Compound	System	Theory	Remark	Result
transfer of one hydrogen atom from Co(CH2CHCH2)* to the surface, leaving Co(CH2CHCH)*, on Co/Si-terminated CoSi(100) with Si preadsorbed at an areal density of 15.4 nm⁻²	slab cell with a surface area of 1.17 nm²	rev-vdW-DF2	this method puts whole depositions too far uphill; the surface itself rearranges; the layer rearranges into a higher form than its reference, and a lower one may exist	reaction energy (each species adsorbed separately) -0.01 eV
PH(a) → H(a) + P(a) dissociation step on the Si-terminated CoSi2(111) facet	-	RPBE//rev-vdW-DF2	not checked against measurements	reaction energy (each species adsorbed separately) -0.09 eV
the reaction CH2CHC(CCH)CHC* + O* → CHCHC(CCH)CHC* + OH* on Ru(10-15)	-	RPBE//rev-vdW-DF2	not checked against measurements	reaction energy (each species adsorbed separately) 0.30 eV
Ta3N5 (amorphous)	reaction Ta-N + HF → Ta-F + H-N of one molecule with one Ta-N bond, one representative scissile bond (2.16 Å), attacked Ta centre bound to 7 N, leaving-group N bound to 4 Ta at 101°, 102° and 138° to the scissile bond	r²SCAN on r²SCAN+rVV10 geometries	the same calculation in r2SCAN+rVV10 missed its lab check on reaction energies; a learned potential made the glass; other bonds change too; the search is unsure in glasses with a metal; the molecule falls apart with no barrier; the search may have missed a lower form	reaction energy (from the free gas and the empty glass, negative if favourable) 0.66 eV
the reaction hfac* + N2H4* → Hhfac* + NH2NH* on Ir(111)	Hhfac: hexafluoroacetylacetone (enol), hfac: hexafluoroacetylacetonate	r²SCAN+rVV10//rev-vdW-DF2	not checked against measurements	reaction energy (each species adsorbed separately) -0.37 eV
elementary step CH3CCHCCH3* → CH3CCH* + CH3C* on NiAl(110) with mixed Al/Ni termination	-	r²SCAN+rVV10//rev-vdW-DF2	not checked against measurements	reaction energy (each species adsorbed separately) -0.28 eV
a-SiN:H with 20 at.% H (Si44N62H26 model)	reaction Si-H + H2O → Si-OH + H2 of one molecule with one Si-H bond, lowest among the bonds of this kind examined	r²SCAN+rVV10	this method missed its lab check on reaction energies; the glass is a bond-switching model	reaction energy (from the free gas and the empty glass, with the by-product removed to the gas, negative if favourable) -1.46 eV
reaction N2* → 2 N* on Si-terminated HfSi(210) (axes b < c < a)	-	r²SCAN+rVV10//rev-vdW-DF2	not checked against measurements	reaction energy (each species adsorbed separately) -2.11 eV